DFT results

| formula | system | theory | remark | isotropic hfcc a(³¹P) [MHz] | b(³¹P) (A∥ = a + 2b) [MHz] |
|---|---|---|---|---|---|
| cubic GaP | Cr substituting for Ga, charge 0, spin 3/2, about C3v symmetry, nucleus: P with 4 Ga at 2.35 to 2.36 Å, 5.9 Å from the atom with the most spin, mean of 3 alike | DD-PBE0 on HSE06 geometries | the isotropic part lacks core polarization | 8.01 | 0.50 |